DFT results

With PET-OMat-S (machine-learned potential), we obtain for the (100) surface plane of yttrium chromite in Pnma, no. 62 (11.0 Å thick film) (remark: not the ground state) a surface energy per unit area of 1.5 J/m². Calculations on the (11-20) surface of In2GaSbAs2 in P3m1 (4.4 Å film) with PET-MAD-S 1.6+D3(BJ) (machine-learned potential) yield a surface energy per unit area of 0.6 J/m².